First-principles data

RPBE run on SiC (space group F-43m), uniaxial deformation normal to the (110) planes, Poisson effect suppressed finished: true tensile stress (at 1.2% tensile strain) = 5.61 GPa, true tensile stress (at 3% tensile strain) = 13.3 GPa, true tensile stress (at 6% tensile strain) = 24.2 GPa, true tensile stress (at 9% tensile strain) = 33.0 GPa, true tensile stress (at 12% tensile strain) = 39.8 GPa, true tensile stress (at 15% tensile strain) = 44.8 GPa
PBEsol run on WC (space group P-6m2), WC-type phase, hydrostatically compressed to 4 GPa, then stretched along [2-1-10], other stresses kept at their preload values, stress and strain measured from the preloaded state finished: true tensile stress (at 26.2% tensile strain) = 66.2 GPa, true tensile stress (at 27.5% tensile strain) = 64.6 GPa
RPBE run on Mo (space group Im-3m), ordered alloy with Zn substituting for 1 of 16 Mo atoms, charge-neutral Mo15Zn cell with Pm-3m symmetry, uniaxial tensile loading along [100], all other stress components relaxed to zero finished: true tensile stress (at 12.5% tensile strain) = 22.1 GPa, true tensile stress (at 13.8% tensile strain) = 21.8 GPa, true tensile stress (at 15% tensile strain) = 21.1 GPa
PBEsol run on CaO (space group Fm-3m), [110] tensile deformation with full transverse and shear relaxation finished: true tensile stress (at 1% tensile strain) = 1.90 GPa, true tensile stress (at 2.5% tensile strain) = 4.59 GPa, true tensile stress (at 5% tensile strain) = 8.65 GPa, true tensile stress (at 7.5% tensile strain) = 12.2 GPa, true tensile stress (at 10% tensile strain) = 15.3 GPa, true tensile stress (at 12.5% tensile strain) = 17.8 GPa
RPBE run on Ru (space group P63/mmc), ordered alloy with Rh substituting for 1 of 16 Ru atoms, neutral Ru15Rh supercell, space group P-6m2, uniaxial tension along [0001], all other stress components relaxed finished: true tensile stress (at 1% tensile strain) = 5.06 GPa, true tensile stress (at 2.5% tensile strain) = 12.1 GPa, true tensile stress (at 5% tensile strain) = 22.7 GPa, true tensile stress (at 7.5% tensile strain) = 31.6 GPa, true tensile stress (at 8.8% tensile strain) = 34.6 GPa, true tensile stress (at 10% tensile strain) = 36.0 GPa
r²SCAN run on IrSi (space group Pnma), MnP-type structure, axes b < a < c, in tension along [001], other stresses relaxed finished: true tensile stress (at 15% tensile strain) = 25.9 GPa, true tensile stress (at 17.5% tensile strain) = 26.8 GPa, true tensile stress (at 18.8% tensile strain) = 26.6 GPa, true tensile stress (at 20% tensile strain) = 24.3 GPa
r²SCAN run on Cu (space group Fm-3m), ordered alloy with Rh substituting for 1 of 16 Cu atoms, Cu15Rh, no net charge, symmetry Im-3m, stretched along [110], other stresses zero finished: true tensile stress (at 10% tensile strain) = 4.95 GPa
RPBE run on Pt (space group Fm-3m), [111] tensile deformation with full transverse and shear relaxation (remark: sensitive to the electronic smearing) finished: true tensile stress (at 1% tensile strain) = 1.41 GPa, true tensile stress (at 2.5% tensile strain) = 3.52 GPa